First-principles data

r²SCAN predicts that a F_i-Be_Si pair in 4H-SiC (4H polytype, charge 0, Cs symmetry, atom: the defect's F, with 1 C and 1 Be as neighbours) has an Einstein wavenumber ν̃_E in the stiffest direction with the remaining atoms held fixed of 644 1/cm, an Einstein-oscillator wavenumber ν̃_E for one atom vibrating along its second-stiffest axis in an otherwise rigid lattice of 378 1/cm and an Einstein wavenumber along the softest principal axis (all other atoms fixed) of 191 1/cm.
r²SCAN predicts that an Al_La-Al_La pair in A-type La2O3 (charge 0, Ci but nearly C2h symmetry, atom: the other of the defect's two Al, with 4 O and 1 Al as neighbours) has an Einstein wavenumber ν̃_E in the stiffest direction with the remaining atoms held fixed of 539 1/cm, an Einstein-oscillator wavenumber ν̃_E for one atom vibrating along its second-stiffest axis in an otherwise rigid lattice of 527 1/cm and an Einstein wavenumber along the softest principal axis (all other atoms fixed) of 405 1/cm.
HSE06 at r2SCAN's lattice gives the point defect N_C in C (Fd-3m, No. 227) (charge -1, C3v symmetry, atom: the defect's N, with 3 C as neighbours) an Einstein wavenumber ν̃_E in the stiffest direction with the remaining atoms held fixed of 1047 1/cm.
r²SCAN gives Mg on In's site next to P on In's site in zinc-blende InP (F-43m) (charge +1, Cs symmetry, atom: the defect's P, with 4 P as neighbours) (remark: further local modes may be missing) an Einstein wavenumber ν̃_E in the stiffest direction with the remaining atoms held fixed of 333 1/cm, an Einstein-oscillator wavenumber ν̃_E for one atom vibrating along its second-stiffest axis in an otherwise rigid lattice of 319 1/cm and an Einstein wavenumber along the softest principal axis (all other atoms fixed) of 316 1/cm.
HSE06 at r2SCAN's lattice predicts that a S_N-C_N pair in wurtzite AlN (charge 0, Cs symmetry, atom: the defect's C, with 4 Al as neighbours) has an Einstein wavenumber ν̃_E in the stiffest direction with the remaining atoms held fixed of 782 1/cm.
RPBE at r2SCAN's lattice gives a Vac_Al-Si_Al pair in zincblende AlAs (charge -2, Cs symmetry, atom: the defect's Si, with 4 As as neighbours) a highest single-atom vibrational wavenumber in a 64-site cell with one k-point and all other atoms frozen of 349 1/cm.
r²SCAN gives Al on Y's site next to N on O's site in cubic Y2O3 (Ia-3) (charge +3, C1 symmetry, atom: the defect's Al, with 3 O and 1 N as neighbours) an Einstein wavenumber ν̃_E in the stiffest direction with the remaining atoms held fixed of 555 1/cm, an Einstein-oscillator wavenumber ν̃_E for one atom vibrating along its second-stiffest axis in an otherwise rigid lattice of 528 1/cm and an Einstein wavenumber along the softest principal axis (all other atoms fixed) of 460 1/cm.
r²SCAN gives a Vac_Sc-Al_Sc pair in cubic Sc2O3 (Ia-3, No. 206) (charge 0, C1 symmetry, atom: the defect's O, with 1 O and 2 Sc as neighbours) an Einstein wavenumber ν̃_E in the stiffest direction with the remaining atoms held fixed of 826 1/cm, an Einstein-oscillator wavenumber ν̃_E for one atom vibrating along its second-stiffest axis in an otherwise rigid lattice of 274 1/cm and an Einstein wavenumber along the softest principal axis (all other atoms fixed) of 252 1/cm.
r²SCAN gives the point defect S_O in B4 ZnO (charge 0, C3v symmetry, atom: the defect's S, with 4 Zn as neighbours) an Einstein wavenumber ν̃_E in the stiffest direction with the remaining atoms held fixed of 338 1/cm, an Einstein-oscillator wavenumber ν̃_E for one atom vibrating along its second-stiffest axis in an otherwise rigid lattice of 337 1/cm and an Einstein wavenumber along the softest principal axis (all other atoms fixed) of 335 1/cm.
r²SCAN predicts that the point defect N_S in 2H-WS2 (P6_3/mmc, No. 194) (2H polytype, at the measured lattice, charge -1, C3v symmetry, atom: the defect's N, with 3 W as neighbours) has an Einstein wavenumber ν̃_E in the stiffest direction with the remaining atoms held fixed of 581 1/cm, an Einstein-oscillator wavenumber ν̃_E for one atom vibrating along its second-stiffest axis in an otherwise rigid lattice of 578 1/cm and an Einstein wavenumber along the softest principal axis (all other atoms fixed) of 572 1/cm.
r²SCAN gives a H_i-Ta_W pair in 2H-WSe2 (2H polytype, at the measured lattice, charge 0, C2v symmetry, atom: the defect's H, with 2 W and 1 Ta as neighbours) an Einstein wavenumber ν̃_E in the stiffest direction with the remaining atoms held fixed of 1407 1/cm, an Einstein-oscillator wavenumber ν̃_E for one atom vibrating along its second-stiffest axis in an otherwise rigid lattice of 1364 1/cm and an Einstein wavenumber along the softest principal axis (all other atoms fixed) of 814 1/cm.
r²SCAN predicts that an Y_Zr-C_O pair in HfZrO4 (Pc, No. 7) (polar orthorhombic phase, Hf and Zr in alternate (001) planes, charge -1, at a 4-fold site of O, C1 symmetry, atom: the defect's C, with 1 O, 2 Hf, 1 Zr and 1 Y as neighbours) has an Einstein wavenumber ν̃_E in the stiffest direction with the remaining atoms held fixed of 807 1/cm, an Einstein-oscillator wavenumber ν̃_E for one atom vibrating along its second-stiffest axis in an otherwise rigid lattice of 586 1/cm and an Einstein wavenumber along the softest principal axis (all other atoms fixed) of 535 1/cm.